1. AgCoAl (#107), (001)-plane biaxial strain: +4.5%: DFT-r2SCAN lowest zone-centre optic mode frequency (negative when imaginary) 132.6 cm^-1